Simulation summary

When Cd5S4Se in C2/m is calculated with DFT-PBE, the mean bond length between the Cd site and its 6 nearest neighbours is 2.776 Å.
We ran rev-vdW-DF2 on monoclinic ordered Cd₀.₅Zn₀.₅Br₂ in P2/m, No. 10 and found that its mean bond length between the Cd site and its 6 nearest neighbours is 2.783 Å.